Within r²SCAN, Nb2Ru6B in Fm-3m is found to have a line resistivity at 8 nm linewidth and 300 K (square cross-section, r2SCAN) of 32.8 μΩ-cm. Pd₅B₂ in C2/c was studied in r²SCAN, where its line resistivity at 8 nm linewidth and 300 K (square cross-section, r2SCAN) equals 33.7 μΩ-cm. Sc₂MgO in R3̄m was studied in r²SCAN, where its line resistivity at 8 nm linewidth and 300 K (square cross-section, r2SCAN) equals 66.3 μΩ-cm. Y3ZrN4 in C2/m was studied in r²SCAN, where its line resistivity at 8 nm linewidth and 300 K (square cross-section, r2SCAN) equals 39.7 μΩ-cm. Cu₃SiSe₄ in I4̄2m was studied in r²SCAN, where its line resistivity at 8 nm linewidth and 300 K (square cross-section, r2SCAN) equals 72.4 μΩ-cm. Within r²SCAN, cubic ZrN is found to have a line resistivity at 8 nm linewidth and 300 K (square cross-section, r2SCAN) of 20.8 μΩ-cm. Sc2BiSe in R-3m was studied in r²SCAN, where its line resistivity at 8 nm linewidth and 300 K (square cross-section, r2SCAN) equals 57.8 μΩ-cm. ScGe₂ in Cmcm was studied in r²SCAN, where its line resistivity at 8 nm linewidth and 300 K (square cross-section, r2SCAN) equals 24.4 μΩ-cm. hexagonal WC was studied in r²SCAN, where its line resistivity at 8 nm linewidth and 300 K (square cross-section, r2SCAN) equals 39.6 μΩ-cm. Within r²SCAN, MgNi₂Sb in Fm3̄m is found to have a line resistivity at 8 nm linewidth and 300 K (square cross-section, r2SCAN) of 37.0 μΩ-cm. Within r²SCAN, Tl6IO12 in R-3 is found to have a line resistivity at 8 nm linewidth and 300 K (square cross-section, r2SCAN) of 77.8 μΩ-cm. Within r²SCAN, Sn4As3 in R-3m is found to have a line resistivity at 8 nm linewidth and 300 K (square cross-section, r2SCAN) of 35.3 μΩ-cm. Within r²SCAN, TiZnAl₂ in P4/mmm is found to have a line resistivity at 8 nm linewidth and 300 K (square cross-section, r2SCAN) of 22.6 μΩ-cm. Ta₅Ge₃ in I4/mcm was studied in r²SCAN, where its line resistivity at 8 nm linewidth and 300 K (square cross-section, r2SCAN) equals 47.4 μΩ-cm. Within r²SCAN, MgHf₄N₅ in I4/m is found to have a line resistivity at 8 nm linewidth and 300 K (square cross-section, r2SCAN) of 17.7 μΩ-cm. Within r²SCAN, Y₃Ag₄Sn₄ in C2/m is found to have a line resistivity at 8 nm linewidth and 300 K (square cross-section, r2SCAN) of 37.1 μΩ-cm. Nb₃Te₂ in I4/mmm was studied in r²SCAN, where its line resistivity at 8 nm linewidth and 300 K (square cross-section, r2SCAN) equals 34.8 μΩ-cm. Within r²SCAN, Zr2TcRu in Fm-3m is found to have a line resistivity at 8 nm linewidth and 300 K (square cross-section, r2SCAN) of 17.3 μΩ-cm. Within r²SCAN, Sr₂Pd₂Ag₁₅ in R3̄m is found to have a line resistivity at 8 nm linewidth and 300 K (square cross-section, r2SCAN) of 22.0 μΩ-cm. Ta₂V₂C₃ in C2/m was studied in r²SCAN, where its line resistivity at 8 nm linewidth and 300 K (square cross-section, r2SCAN) equals 36.4 μΩ-cm. SrRh₂P₂ in I4/mmm was studied in r²SCAN, where its line resistivity at 8 nm linewidth and 300 K (square cross-section, r2SCAN) equals 45.3 μΩ-cm. La₃BiSe₂ in P3̄m1 was studied in r²SCAN, where its line resistivity at 8 nm linewidth and 300 K (square cross-section, r2SCAN) equals 68.8 μΩ-cm. BiSc3Te2 in R-3m was studied in r²SCAN, where its line resistivity at 8 nm linewidth and 300 K (square cross-section, r2SCAN) equals 52.9 μΩ-cm. Th₄GeAs₃ in Cmmm was studied in r²SCAN, where its line resistivity at 8 nm linewidth and 300 K (square cross-section, r2SCAN) equals 29.0 μΩ-cm. Within r²SCAN, Y₃Zr₂N₄ in C2/m is found to have a line resistivity at 8 nm linewidth and 300 K (square cross-section, r2SCAN) of 46.8 μΩ-cm. CaIn in I4/mmm was studied in r²SCAN, where its line resistivity at 8 nm linewidth and 300 K (square cross-section, r2SCAN) equals 19.2 μΩ-cm. Within r²SCAN, C40 NbSi₂ is found to have a line resistivity at 8 nm linewidth and 300 K (square cross-section, r2SCAN) of 33.4 μΩ-cm. Within r²SCAN, Zr₄CuGe in P4/mcc is found to have a line resistivity at 8 nm linewidth and 300 K (square cross-section, r2SCAN) of 71.0 μΩ-cm. Within r²SCAN, Ca₃PtZn₂ in Pnma is found to have a line resistivity at 8 nm linewidth and 300 K (square cross-section, r2SCAN) of 41.5 μΩ-cm. Zr2Si in I4/mcm was studied in r²SCAN, where its line resistivity at 8 nm linewidth and 300 K (square cross-section, r2SCAN) equals 19.8 μΩ-cm. Ir₄Cu in R3̄m was studied in r²SCAN, where its line resistivity at 8 nm linewidth and 300 K (square cross-section, r2SCAN) equals 11.3 μΩ-cm. Within r²SCAN, Sc₃SnN in Pm3̄m is found to have a line resistivity at 8 nm linewidth and 300 K (square cross-section, r2SCAN) of 54.1 μΩ-cm.